DFT results

crystal & case & method & remark & result \\
\hline
perovskite SrTiO$_3$ with 4 Sr replaced by Ca in a supercell of 8 formula units & one quasi-random cell, (110) film clamped to the lattice of SrRuO3, space group P1, pseudocubic axes a ≤ b, single domain at 0 K and fixed strain & r2SCAN+rVV10 with PBEsol's Born charges and ε∞ & this method missed its lab check; the perovskite cell's tilts and polarity may come from its cation order; functionals give different space groups; for one orientation of the dopants; the cell is polar, so this may be a frozen ferroelectric's response; omits the quantum motion that keeps real SrTiO3 non-polar & avg. static dielectric constant κ 454; static dielectric constant perpendicular to the film 130; static k-value in the a direction 212; static relative permittivity along the b axis 43.0; static permittivity parallel to the c axis 1110 \\
polar orthorhombic (Pca21) Hf$_{0.5}$Zr$_{0.5}$O$_2$ with Sr on 6.25% of the cation sites and compensating vacancies on 3.12% of the O sites & zero stress, one Hf$_{15}$Zr$_{15}$Sr$_2$O$_{62}$ special quasirandom structure (SQS) & DFT (PBEsol) & - & ⟨ε^S⟩, static relative permittivity 24.5; static k value along the long a-axis at fixed strain 22.0; b-axis static k value at fixed strain 25.1; clamped static relative permittivity along the polar axis c 26.3 \\
monoclinic (P21/c) ZrO$_2$ with Gd on 3.12% and Ga on 3.12% of cation sites and compensating vacancies on 1.56% of O sites & zero stress, one Zr$_{30}$GdGaO$_{63}$ special quasirandom structure (SQS) & r2SCAN meta-GGA & - & ⟨ε^S⟩, static relative permittivity 20.1; smallest principal component of the clamped static dielectric tensor 17.3; intermediate principal static dielectric constant (strain-clamped) 20.8; highest principal static relative permittivity at constant strain 22.2 \\
perovskite-phase SrTiO$_3$ & (001)-oriented film under -2% biaxial strain, space group I4cm, pseudocubic axes with a ≤ b, single domain, 0 K, constant strain & r2SCAN+rVV10 with PBEsol's Born charges and ε∞ & this method missed its lab check; the cell is polar, so this may be a frozen ferroelectric's response; omits the quantum motion that keeps real SrTiO3 non-polar & avg. static dielectric constant κ 88.6; static dielectric constant perpendicular to the film 56.7; static k-value in the a direction 105; static relative permittivity along the b axis 105; static permittivity parallel to the c axis 56.7 \\
polar orthorhombic (Pca21) ZrO2 with Lu on 12.5% of the cation sites and Nb on 12.5% of the cation sites & stress-free, one quasi-random Zr24Lu4Nb4O64 cell & HSE06 hybrid DFT & - & ⟨ε^S⟩, static relative permittivity 27.1; static k value along the long a-axis at fixed strain 22.1; b-axis static k value at fixed strain 29.4; clamped static relative permittivity along the polar axis c 29.7 \\
Si/Ti co-doped tetragonal ZrO$_2$ (P42/nmc) with 6.25% Si and 6.25% Ti on the cation sites & zero stress, one Zr$_{28}$Si$_2$Ti$_2$O$_{64}$ special quasirandom structure (SQS) & r2SCAN meta-GGA & the same calculation in r2SCAN+rVV10 missed its lab check; the tetragonal cell is distorted, and is tetragonal only on average; the cell is held, and may deform if free & ⟨ε^S⟩, static relative permittivity 40.0; smallest principal component of the clamped static dielectric tensor 19.3; intermediate principal static dielectric constant (strain-clamped) 45.8; highest principal static relative permittivity at constant strain 54.9 \\
NaCl-type MgO & (001)-oriented film under -2% biaxial strain, space group I4/mmm, pseudocubic axes with a ≤ b, single domain, 0 K, constant strain & DFT (PBEsol) & not checked against measurements; r2SCAN+rVV10 misses the rise in permittivity seen in real (Be,Mg)O films & avg. static dielectric constant κ 9.73; static dielectric constant perpendicular to the film 12.7; static k-value in the a direction 8.24; static relative permittivity along the b axis 8.24; static permittivity parallel to the c axis 12.7 \\
t-ZrO$_2$ (P42/nmc) & on a (111) polar-phase template at +2% epitaxial strain, each phase in its own minimum-energy orientation & DFT-LDA & the same calculation in r2SCAN+rVV10 missed its lab check; functionals disagree widely & ⟨ε^S⟩, static relative permittivity 49.8; static relative permittivity perpendicular to the film plane, strain held fixed, 4-fold axis inclined about 55° to the normal 31.1; smallest principal component of the clamped static dielectric tensor 19.0; intermediate principal static dielectric constant (strain-clamped) 41.4; highest principal static relative permittivity at constant strain 88.9 \\
Gd-doped, O-deficient tetragonal Hf$_{0.5}$Zr$_{0.5}$O$_2$ (P42/nmc) with Gd on 12.5% of cation sites and compensating vacancies on 3.12% of O sites & ε$_{xx}$ = ε$_{yy}$ = 0% referred to the polar phase's (111) plane, this phase's own lowest-energy orientation, one SQS realization, Hf$_{14}$Zr$_{14}$Gd$_4$O$_{62}$ & r2SCAN meta-GGA & the same calculation in r2SCAN+rVV10 missed its lab check; the tetragonal cell is distorted, and is tetragonal only on average; nearer to cubic than to tetragonal & ⟨ε^S⟩, static relative permittivity 31.0; static relative permittivity perpendicular to the film plane, strain held fixed, 4-fold axis inclined about 55° to the normal 27.9; smallest principal component of the clamped static dielectric tensor 27.1; intermediate principal static dielectric constant (strain-clamped) 31.3; highest principal static relative permittivity at constant strain 34.7 \\
germanium-doped Hf$_{0.5}$Zr$_{0.5}$O$_2$, monoclinic P21/c polymorph, 25% cation-site doping & zero stress, one Hf$_{12}$Zr$_{12}$Ge$_8$O$_{64}$ special quasirandom structure (SQS) & DFT (PBEsol) & the monoclinic phase is strongly distorted & ⟨ε^S⟩, static relative permittivity 21.5; smallest principal component of the clamped static dielectric tensor 16.6; intermediate principal static dielectric constant (strain-clamped) 20.8; highest principal static relative permittivity at constant strain 27.0 \\
(001)-stacked superlattice of perovskite-structured SrTiO$_3$ and CaHfO$_3$ & 1 and 1 cation planes in turn, stress-free, space group Pc, pseudocubic axes a ≤ b, single domain at 0 K and fixed strain & DFT-LDA & the same calculation in r2SCAN+rVV10 missed its lab check; the cell is polar, so this may be a frozen ferroelectric's response; omits the quantum motion that keeps real SrTiO3 non-polar & avg. static dielectric constant κ 54.2; out-of-plane static relative permittivity 63.3; static k-value in the a direction 49.6; static relative permittivity along the b axis 49.6; static permittivity parallel to the c axis 63.3 \\
Al-substituted rutile TiO$_2$ (16-f.u. supercell, 2 Al_Ti, 1 oxygen vacancy) & lowest arrangement found, (101) film strained 50% of the way to the lattice of MoO2, space group P1, the ideal rutile cell's axes, single domain at 0 K and fixed strain & DFT (PBEsol) & the same calculation in r2SCAN+rVV10 missed its lab check; the rutile cell can't hold a distortion that may lower it; for one orientation of the dopants; the cell is polar, so this may be a frozen ferroelectric's response; undoped rutile TiO2 comes out much too soft & avg. static dielectric constant κ 117; static dielectric constant perpendicular to the film 157; static k-value in the a direction 92.4; static relative permittivity along the b axis 111; static permittivity parallel to the c axis 147 \\